Within r2SCAN meta-GGA, Cr solute in hexagonal Pd2Si [P-62m, No. 189] (chemical potentials bounded by the elemental phases or spontaneous vacancy formation, competing compounds not considered) (remark: this method missed its lab check) is found to have an activation energy for Pd-vacancy-mediated diffusion at equilibrium under Pd-rich conditions, referenced to the most stable site of 3.54 eV and an equilibrium activation energy for diffusion by the Pd vacancy mechanism, relative to its most stable site (Si-rich limit) of 1.59 eV.